Calculated properties

| compound | space group | case | functional | E_vac (most electronegative element) [eV] | change in total cell magnetization due to one vacancy [μ_B] |
|---|---|---|---|---|---|
| PtGe₂O₆ | Pbcn | Vac_O⁰ | r²SCAN | 3.44 | 0.00 |
| ZrVC₂ | R3̄m | Va_C⁰ | r²SCAN | -0.16 | 0.00 |
| Lu₂ScSiC | Cmcm | Vac_C⁰ | r²SCAN | 1.83 | 0.00 |
| Ba₂BiAlO₆ | Fm3̄m | Vac_O⁰ | r²SCAN | 1.33 | 0.00 |
| NaLiO | Pnma | Vac_O⁰ | r²SCAN | 6.67 | 0.00 |
| Sc₃CuZn₂N | Fd3̄m | Vac_N⁰ | r²SCAN | 4.17 | 0.00 |